Simulation summary

one calcium atom on an unsupported 1T-HfS$_2$ monolayer with two sulfur vacancies, one on each side, at the closest possible distance, transition state for permeation through the layer by r²SCAN+rVV10 -> distance of the atom from the monolayer mid-plane 0.90 Å, q$_{Bader}$(Ca) 1.46 e, shortest Ca–S interatomic distance 2.61 Å, shortest Ca–Hf interatomic distance 3.15 Å, ΔE$_{def}$(sheet) 3.75 eV